DFT results

Ba₆MoWO₁₂ [R3̄] | DFT (PBEsol) (remark: doubtful) | hole effective mass m_h* harmonically averaged over directions: 3.931 mₑ